## RbVTcO5 (C2/c, #15)
r2SCAN+U results
maximum on-site magnetic moment: 1.29 Bohr magnetons
saturation magnetization: 0.00 T
min(E_non-FM) − EFM: -266 meV per magnetic atom

## CuNiF5 (C2)
r2SCAN+U results
enthalpy of formation: -1.92 eV atom⁻¹

## CsScSiO4 (F-43m, #216)
r²SCAN results
computed bandgap: 4.95 eV

## NHCl4 (P-1, #2)
r2SCAN+rVV10 results
computed direct band gap: 2.62 eV

## Cs3KAu4 (Pm-3m, #221)
GGA-PBE results
enthalpy of formation: -0.28 eV atom⁻¹

## ScVH4 (P4/mmm, #123)
r²SCAN results
density ρ: 3.63 g cm⁻³
E_hull (compound itself excluded from the hull): 13 meV per atom
cohesive energy (E_coh): 3.51 eV atom⁻¹
DOS at EF: 0.11 per eV per atom

## K2HfI6 (I4/m, #87)
vdW-DF-cx results
computed bandgap: 2.06 eV

## Pb2LuTaO6 (Fm-3m, #225)
r²SCAN results
density ρ: 10.09 g cm⁻³
E_hull (compound itself excluded from the hull): 73 meV per atom
cohesive energy (E_coh): 6.04 eV atom⁻¹

## Cu2TiO3 (Cm)
HSE results
computed direct band gap: 2.57 eV
density ρ: 5.25 g cm⁻³
E_hull (compound itself excluded from the hull): 37 meV per atom

## Sr2NbMoO6 (P4/mbm, #127)
r²SCAN results
maximum on-site magnetic moment: 1.03 Bohr magnetons
saturation magnetization: 0.00 T
absolute value of the spin polarization at EF: 0.0 %
min(E_non-FM) − EFM: -265 meV per magnetic atom

## V2O4F (C2/c, #15)
r²SCAN results
maximum on-site magnetic moment: 0.62 Bohr magnetons
saturation magnetization: 0.16 T
min(E_non-FM) − EFM: 5.1 meV per magnetic atom

## TlAgSe (P4/nmm, #129)
AFQMC on cohesion (with the RPA's size correction) results
auxiliary-field QMC cohesive energy E_coh: 2.89 eV atom⁻¹
correlation fraction of the cohesive energy (E_coh^corr/E_coh): 57 %

## InAlP2 (P-4m2, #115)
r2SCAN+rVV10 results
density ρ: 3.71 g cm⁻³
E_hull (compound itself excluded from the hull): 14 meV per atom
cohesive energy (E_coh): 3.90 eV atom⁻¹

## Y2MnCrO6 (P2_1/c, #14)
r2SCAN+U results
enthalpy of formation: -3.11 eV atom⁻¹

## LaNiGeH (Cc, #9), element: H
GGA-PBE results
energy above the convex hull with all hydrogen removed: -40 meV per atom

## Fe2BeB2 (P4/mbm, #127)
GGA-PBEsol results
density ρ: 6.23 g cm⁻³
DOS at EF: 0.39 per eV per atom